Calculated properties

Crystal & Space group & Case & Theory & Remark & Result \\
\hline
monoclinic HfO$_{2}$ & P2$_{1}$/c, no. 14 & fluorine dopant on an oxygen site neighboring an yttrium dopant on a hafnium site, charge +1, spin 1/2, on the O site with 3 Hf at a mean 2.08 Å, about C1 symmetry, nucleus: O with 3 Hf at 2.04 to 2.16 Å, 2.83 Å from the atom with the most spin & HSE & the sign means little, as η is near 1 & C$_{Q}$(¹⁷O) -1.08 MHz; EFG asymmetry parameter η 0.93 \\
ZrHfO$_{4}$ & Pc, no. 7 & aluminum dopant on a zirconium site neighboring a tungsten dopant on a hafnium site, polar orthorhombic phase, Hf and Zr in alternate (001) planes, charge -1, spin 1, about C1 symmetry, nucleus: O with 1 W at 2.10 Å, 2 Zr at 2.15 to 2.27 Å and 1 Hf at 2.25 Å, 2.1 Å from the atom with the most spin & PBEsol on HSE06 geometries & the sign means little, as η is near 1 & C$_{Q}$(¹⁷O) 1.44 MHz \\
theta-Al$_{2}$O$_{3}$ & - & gallium dopant on an aluminum site neighboring a magnesium dopant on an aluminum site, charge +1, spin 1, on the Al site with 4 O at a mean 1.77 Å and the Al site with 6 O at a mean 1.93 Å, about C1 symmetry, nucleus: O with 3 Al at 1.77 to 1.87 Å, 2.63 Å from the atom with the most spin & r²SCAN on HSE06 geometries & - & C$_{Q}$(¹⁷O) 3.16 MHz; Voronoi atomic spin population ρ 0.075 electrons \\
m-ZrO$_{2}$ & - & niobium dopant on a zirconium site neighboring interstitial oxygen, charge -2, spin 1/2, about C1 symmetry, nucleus: O with 1 Nb at 2.09 Å, 2 Zr at 2.09 to 2.17 Å and 2 O at 2.32 to 2.37 Å, part of the defect, 2.09 Å from the atom with the most spin & r²SCAN on HSE06 geometries & - & C$_{Q}$(¹⁷O) 1.96 MHz; Voronoi atomic spin population ρ 0.029 electrons \\
rutile TiO$_{2}$ & - & iridium dopant on a titanium site, charge +1, spin 1, about D2h symmetry, nucleus: O with 3 Ti at 1.88 to 1.99 Å, 5.39 Å from the atom with the most spin, mean of 4 alike & r²SCAN on HSE06 geometries & the sign means little, as η is near 1 & C$_{Q}$(¹⁷O) 1.41 MHz \\
HfSiO$_{4}$ & I4$_{1}$/amd, no. 141 & copper dopant on a hafnium site, charge -2, spin 1/2, about C2v symmetry, nucleus: O with 1 Si at 1.61 Å, 1 Cu at 2.11 Å and 1 Hf at 2.17 Å, 2.11 Å from the atom with the most spin, mean of 2 alike & DD-PBE0 on HSE06 geometries & the sign means little, as η is near 1 & C$_{Q}$(¹⁷O) 3.20 MHz \\